r2SCAN+rVV10 predicts that amorphous Al0.77Y0.23O1.5 (remark: a learned potential made the glass) has a density of 3.658 g/cm³, a Young's modulus of 131.059 GPa, a mean coordination of the cations of 4.933, a mean bond length of 1.951 Å and a formation energy of -3.375 eV/atom. r2SCAN+rVV10 gives amorphous Sn0.59In0.41O1.795 (remark: a learned potential made the glass; this method failed its lab check; its conductivities tend to be low) a Allen-Feldman thermal conductivity (600 K) of 0.895 W/(m K). r²SCAN predicts that C on the O site in amorphous La0.1818Hf0.1818O0.6364 (average over sites) (remark: the same calculation in HSE06 failed its lab check; a learned potential made the glass) has a transition level above valence band (+1/-2) of 2.64 eV. r2SCAN+rVV10 predicts that amorphous Si0.67La0.28Al0.05OxNy (N/(N+O) = 0.19) (remark: a learned potential made the glass) has a harmonic heat capacity (100 K) of 0.200 J/(g K), a harmonic heat capacity (150 K) of 0.300 J/(g K), a harmonic heat capacity (200 K) of 0.383 J/(g K), a harmonic heat capacity (250 K) of 0.451 J/(g K), a harmonic heat capacity (300 K) of 0.507 J/(g K) and a harmonic heat capacity (400 K) of 0.589 J/(g K). r2SCAN+rVV10 gives amorphous Al2O3-SiO2-TiO2-BaO (30.7 mol% Al2O3, 14.4 mol% TiO2 and 9.2 mol% BaO, balance SiO2) (remark: a learned potential made the glass) a density of 3.05 g/cm³. r2SCAN+rVV10 predicts that amorphous C54Si46 at 2.598 g/cm³ (remark: a learned potential made the glass) has a Young's modulus of 246.033 GPa, a mean bond length of 1.909 Å, a formation energy of 0.271 eV/atom and a pressure of -11.551 GPa. r²SCAN predicts that amorphous Al0.6La0.4O1.5 (remark: a learned potential made the glass) has a static dielectric constant of 14.081. r2SCAN+rVV10 gives amorphous Zr67Al33 oxynitride with 49% N (remark: a learned potential made the glass; this method failed its lab check; its conductivities tend to be low) a Allen-Feldman thermal conductivity at 300 K of 0.983 W/(m K) and a thermal diffusivity at 300 K of 0.416 mm²/s.